First-principles data

According to r2SCAN meta-GGA, the (10-10) face of BaCoO<sub>8</sub>V<sub>2</sub> (P-3, No. 147) (thickness t = 13.4 Å) (remark: doubtful: the reference from which the result counts may be unsound) has a surface energy σ of 0.31 J m-2.
At the DFT (PBEsol) level, the (10-10) surface of Cu7Zn2 (P-62m) (18.0 Å film) shows a surface energy σ of 1.53 J m-2.